Calculations on Pnma YScO3(110) on P63/mmc Ru(10-11) with r²SCAN+rVV10 (remark: this method missed its lab check) yield an electronic permittivity of the film along the normal of 4.36.
Calculations on C(100) [Fd-3m] on top of WC(10-10) [P-6m2] with r²SCAN+rVV10 (remark: this method missed its lab check) yield an electronic permittivity of the film along the normal of 5.80.
With r²SCAN+rVV10, we obtain for P4mm BaTiO3(210), distorted by relaxation, on Pm-3m RuAl(110) (remark: this method missed its lab check) an electronic permittivity of the film along the normal of 5.62.
With r²SCAN+rVV10, we obtain for LaLuO₃(100) [Pnma] on top of VN(100) [Fm-3m] (remark: this method missed its lab check) an electronic permittivity of the film along the normal of 4.44.
Calculations on LaOCl(001) [P4/nmm] on top of VN(100) [Fm-3m] with r²SCAN+rVV10 (remark: this method missed its lab check) yield an electronic permittivity of the film along the normal of 3.95.
Calculations on Pnma SrZrO3(001) on Fm-3m Ni(110) with r²SCAN+rVV10 (remark: this method missed its lab check) yield an electronic permittivity of the film along the normal of 4.28.
Calculations on I-42m Zr3GeO8(101) on P-6m2 WC(11-20) with r²SCAN+rVV10 (remark: this method missed its lab check) yield an electronic permittivity of the film along the normal of 4.86.
With r²SCAN+rVV10, we obtain for Al₂O₃(100) [C2/m] on top of Fe(100) [Im-3m] (remark: this method missed its lab check) an electronic permittivity of the film along the normal of 3.02.
Calculations on P-3m1 Ca(OH)2(0001) on Fm-3m Al(111) with r²SCAN+rVV10 (remark: this method missed its lab check) yield an electronic permittivity of the film along the normal of 2.49.
With r²SCAN+rVV10, we obtain for La₂O₃(0001) [P-3m1] on top of Ta(111) [Im-3m] (remark: this method missed its lab check) an electronic permittivity of the film along the normal of 4.42.
With r²SCAN+rVV10, we obtain for P21 HfZrO4(001) on Fm-3m Ni(100) (remark: this method missed its lab check) an electronic permittivity of the film along the normal of 4.78.
Calculations on BN(110) [F-43m] on top of WN(0001) [P-6m2] with r²SCAN+rVV10 (remark: this method missed its lab check) yield an electronic permittivity of the film along the normal of 4.47.
Calculations on AlF₃(10-14) [R-3c] on top of Rh(111) [Fm-3m] with r²SCAN+rVV10 (remark: this method missed its lab check) yield an electronic permittivity of the film along the normal of 1.99.
With r²SCAN+rVV10, we obtain for LaOCl(001) [P4/nmm] on top of Cu(100) [Fm-3m] (remark: this method missed its lab check) an electronic permittivity of the film along the normal of 3.95.
With r²SCAN+rVV10, we obtain for ZrO₂(110) [Fm-3m] (distorted by relaxation) on top of RuAl(110) [Pm-3m] (remark: this method missed its lab check) an electronic permittivity of the film along the normal of 5.11.
With r²SCAN+rVV10, we obtain for HfO₂(11-1) [P2₁/c] on top of ZrN(100) [Fm-3m] (remark: carriers leaked into the film; this method missed its lab check) an electronic permittivity of the film along the normal of 4.52.